At the r2SCAN+rVV10 level, BN (space group P6$_3$/mmc) (layered hexagonal polymorph, sheared along [$\bar{1}$2$\bar{1}$0] on (10$\bar{1}$0) planes, other stresses relaxed) (remark: past the first instability in r2SCAN+rVV10) shows a distance between the B-N neighbours that the load stretches most (at 3.5% shear strain) of 1.457 Å, a distance between the B-N neighbours that the load stretches most (at 7% shear strain) of 1.471 Å, a distance between the B-N neighbours that the load stretches most (at 10.5% shear strain) of 1.486 Å, a distance between the B-N neighbours that the load stretches most (at 14% shear strain) of 1.502 Å, a distance between the B-N neighbours that the load stretches most (at 17.5% shear strain) of 1.519 Å and a distance between the B-N neighbours that the load stretches most (at 21% shear strain) of 1.537 Å.